First-principles data

crystal & symmetry & functional & remark & K/μ & P-wave velocity VP [km/s] & transverse elastic wave velocity vt [km/s] & average sound velocity [km/s] & Debye temperature θD [K] & κ_min [W/mK] \\
\hline
MnCo3Al4 & P4/mmm & r²SCAN & metallic, and in good metals electrons carry most of the heat & 1.29 & 6.95 & 4.29 & 4.73 & 617 & 1.7 \\
CaAu(SeO3)2 & C2/c & r²SCAN & - & 2.84 & 3.80 & 1.86 & 2.09 & 250 & 0.68 \\